{"formula": "monoclinic HfO2", "sg": "P21/c", "case": "S on O's site next to Sr on Hf's site, charge +1, spin 1/2, on the O site with 3 Hf at a mean 2.08 Å, about C1 symmetry, nucleus: Hf with 6 O at 2.02 to 2.21 Å and 1 S at 2.49 Å, 2.49 Å from the atom with the most spin", "xc": "HSE", "remark": "this charge is never the stable one; the isotropic part lacks core polarization", "isotropic hyperfine coupling constant of ¹⁷⁷Hf [MHz]": -11.8, "axial part (A∥ − A_iso)/2 of the ¹⁷⁷Hf hyperfine tensor [MHz]": -0.80}